DFT results

Ge2BiSbTeSe4 in Cm; DFT-PBEsol; avg. distance from Te to its 4 NNs: 2.918 Å; avg. distance from Se to its 4 NNs: 2.840 Å